DFT results

Calculations on oxygen vacancy near the a-Al2O3/a-In3GaZn2O8 interface (d = 1.4 Å from interface 2 into a-Al2O3, local coordination 3 × Al) with HSE06 hybrid DFT (remark: one site in one model) yield a net spin moment, q = +1 of 1 μ_B, a shortest Al···Al separation across the vacancy, charge state +1 of 2.90 Å and a maximum Hirshfeld spin moment on a single atom (Al), charge state +1 of 0.34 μ_B. Calculations on the antipolar Pbca phase of ZrO2 with 12.5% of the cations replaced by Y, another 6.25% by Ce and 3.12% of the O atoms removed for charge compensation (stress-free, Zr26Y4Ce2O62 SQS supercell, one configuration) with r2SCAN meta-GGA (remark: not checked against measurements; the polar phase is strongly distorted; the antipolar phase is strongly distorted) yield a ΔE relative to the polar Pca2_1 phase of 2.1 meV per formula unit. Calculations on interstitial O near the interface of amorphous HfO2 on amorphous SiO2 (1.8 Å into the amorphous HfO2 from interface 2, bonded to 4 Hf at charge +2, bonded to 2 Hf + 1 Si at charge -2) with r2SCAN meta-GGA (remark: one site in one model; shallow levels aren't counted; includes a wider rearrangement of the stack; the defect moves or rebonds away from this site; its depth differs with its charge) yield a lowest-formation-energy charge state with the Fermi level at the valence band edge of amorphous HfO2 of 2 e and an equilibrium defect charge in the n-type limit, E_F = E_C of amorphous HfO2 of -2 e. With r²SCAN+rVV10, we obtain for a free-standing (111) film of 4 cation layers cut from brookite (Pbca) TiO2 (indexed on a 9.2 × 5.4 × 5.1 Å cell, bare) (remark: not checked against measurements; these methods wrongly put other TiO2 phases below rutile) a total energy referenced to the bulk rutile structure (space group P42/mnm) of 335.0 meV per cation and a relative energy of the corresponding bulk phase (bulk rutile, P42/mnm, taken as zero) of -15.8 meV per cation. With LAK on r²SCAN geometries, we obtain for an In atom (bonded to 5 O; 3.71 Å from the defect) at interstitial H (charge -1; as H on metal; nearest metals In at 1.8 Å, Ga at 2.7 Å, In at 2.9 Å, Ga at 3.3 Å and Ga at 3.7 Å) in amorphous In-Ga-Zn oxide (In:Ga:Zn = 2:2:1) (remark: such values missed their lab check, which had only other elements; a learned potential made the glass; usually not the lowest form at this charge; includes a lasting rearrangement of the glass) a ¹¹⁵In NQCC (C_Q) of -310 MHz. With HSE06 hybrid DFT, we obtain for a Fe atom occupying a Hf lattice site (Fe_Hf) in hafnium zirconate (Pc) (polar orthorhombic phase, Hf and Zr in alternate (001) planes, charge +2, spin 2, about C1 symmetry, nucleus: O with 1 Fe at 1.79 Å, 1 Zr at 2.53 Å and 1 Hf at 2.78 Å, 1.79 Å from the atom with the most spin) (remark: a lower, rearranged state exists; the ground state is unsure) a principal component of A(¹⁷O) with the smallest absolute value of -2.88 MHz, a ¹⁷O HFC principal value A_ii (second largest in magnitude) of 16.8 MHz, a largest-magnitude principal value of the ¹⁷O hyperfine tensor of -64.8 MHz and a core contribution to the ¹⁷O Fermi contact term of 26.5 MHz. With HSE06 ΔSCF on r²SCAN+rVV10 geometries, we obtain for an S atom (in Cl2HHfS; bonded to H and Hf; accepting an H bond from O) of the adsorbed product of the step O-HfCl3* + H2S → O-HfCl2(SH)* + HCl (earlier: HfCl4 binds at O-H and loses Cl as HCl) on α-cristobalite SiO2(101) slab with single (Q3) silanols at a coverage of 4.9 nm⁻² (areal coverage of 0.61 per square nanometer) (remark: its lab check passed, but had no case like this; the product may have lower forms) a S 2p3/2 BE (vs. E_vac of the adsorbate-free surface, one-point calibration to experiment) of 168.00 eV. With r²SCAN+rVV10//rev-vdW-DF2, we obtain for the (101) surface of Rh2Si (Pnma) (outer planes as cut: Rh/Rh/Si/Rh at depths of 0.0/0.8/1.2/1.4 Å, axes: 5.5 × 3.9 × 7.4 Å) (remark: not checked against measurements) a surface energy per unit area (at mid-range chemical potentials) of 2.9 J m⁻². With LAK ΔSCF on r²SCAN geometries, we obtain for a Ga atom (neighbours O at 1.90, 1.95, 1.98 and 2.03 Å; H at 1.69 Å; nearest metal Zn at 2.82 Å; 1.69 Å from the defect) at an O vacancy holding one H (charge -1; as H on metal; the missing O was bonded to 1 Ga and 3 Zn; nearest metals Ga at 1.6 Å, Zn at 1.6 Å, Ga at 2.0 Å, Ga at 3.2 Å and Ga at 3.3 Å) in a-InGaZnO (In:Ga:Zn = 1:3:2) (remark: not checked against measurements; a learned potential made the glass; it may ionize in a larger cell; metals trap two of the electrons, and in HSE06 such forms are almost never as stable as charge +1; without the cell's charged background, about 0.2 eV higher per unit of positive charge) an E_B(Ga 2p) − ⟨E_B(Ga 2p, defect-free film)⟩ of 0.03 eV. With DD-PBE0 + transition-state theory with r²SCAN prefactors, we obtain for an O vacancy in amorphous In-Ga-Zn oxide (In:Ga:Zn = 1:1:2) (162-atom sample no. 1) (remark: a learned potential made the glass; not checked against measurements; corrected for the glass's own relaxation) an Arrhenius E_a of defect diffusivity D, charge +2, 100–400 °C of 1.18 eV and a log10 of the diffusion pre-exponential factor D_0 in cm²/s, charge state +2, 100 to 400 °C of -2.5. With RPBE//rev-vdW-DF2, we obtain for *CHCHCH → *CHCHC + *H over Rh(211) (remark: not checked against measurements) a reaction energy with each species adsorbed separately of -0.58 eV. Calculations on the gas-phase ion-pair formation e⁻ + SO(OH) → SO⁺ + OH⁻ + e⁻ with CCSD(T)//ωB97X-D3(BJ) (remark: not checked against measurements) yield a 0 K thermochemical threshold energy of 11.31 eV.